| crystal | case | method | remark | result |
|---|---|---|---|---|
| XeF2 adsorbed on amorphous SiO2 with 4.1 Si-CH3 per nm² | coverage 0.69 per nm², reacted: split into Xe (unbound), CH3F (with CH3 from the surface, unbound) and F (on Si), 2 Xe-F bonds opened | r2SCAN+rVV10 | not checked against measurements; one small patch, and a learned potential made the glass; other products may be lower | reaction energy for chemisorption from the gas, with reaction at the surface (negative = exothermic) -6.41 eV |
| gas-phase reaction Ti(OMe)4(CO) → Ti(OMe)4 + CO | - | ωB97M(2)//PBE0-D3(BJ) | not checked against measurements; a ligand is only loosely held | bond dissociation enthalpy at 298 K 5.7 kJ/mol |
| bare (0001) surface of α-Al₂O₃ | surface O atom (bonded to 3 Al, and to Al of the adsorbate; 0.1 Å below the adsorbate-free surface's top heavy atom; one of 3 alike) beside intact adsorbed AlMe2Cl, coverage 0.73 × 10¹⁴ cm⁻² | r2SCAN on r2SCAN+rVV10 geometries | - | ground-state Bader charge of O -1.68 e; QTAIM charge of O in the presence of the core hole, including the hole's charge -0.97 e |
| gas-phase reaction SiH3(CF3) → SiH2(CF3) + H | - | a collision-limit estimate on PBE0-D3(BJ) | not checked against measurements | upper-bound log10 k(p→∞) at 200 °C, with k in s⁻¹ -23.5; upper-bound log10 k(p→∞) at 300 °C, with k in s⁻¹ -16.4; upper-bound log10 k(p→∞) at 400 °C, with k in s⁻¹ -11.4 |